Computed values

* LaY$_{3}$Sc$_{4}$O$_{12}$ [Pm]: HSE06 theoretical band gap 6.1 eV
* K$_{2}$HfSi$_{3}$O$_{9}$ [P6$_{3}$/m]: HSE06 theoretical band gap 6.7 eV